{"formula": "clean Ru(0001)", "case": "trihydrido(trimethylamine)aluminium adsorbed on a full inhibitor layer of butanethiol (bound by BuSH → C4H9S* + ½ H2; 5.7 per nm²), 1.57 nm² cell", "xc": "r²SCAN+rVV10", "minimum interatomic distance between Al of the adsorbed molecule and H of the inhibitor layer [Å]": 3.06, "height of the precursor's Al relative to the undisturbed layer's topmost non-H atom [Å]": 2.1, "net QTAIM (Bader) charge of the adsorbed species [e]": 0.03}